First-principles data

Formula & Space group & Case & Theory & Remark & Computed smallest direct gap [eV] \\
\hline
La2Cl3I3 & P-6 & - & DD-RSH-CAM & - & 4.567 \\
WMo2S2Se4 & Cm & - & HSE06+D3(BJ) & - & 1.881 \\
LaAsS$_2$ & P1 & on the lattice of ScAsS2 & DFT-HSE06 & - & 0.304 \\
InPSSe$_3$ & P1 & - & r2SCANh & - & 2.984 \\
MgP$_2$ & I4$_1$22 & on the lattice of MgAs2 & DFT-HSE06 & - & 1.771 \\
GaBNAs & P$\bar{6}$m2 & +1% biaxial strain in the (0001) plane, other dimensions held & rev-vdW-DF2 & doubtful: the gap is so narrow that the bands may be crossed or inverted & 0.335 \\
Te$_3$SeO$_8$ & C2 & - & MN15-L & - & 3.543 \\
ordered InP$_{0.75}$Sb$_{0.25}$ & Amm2 & - & DFT-HSE06 & - & 0.324 \\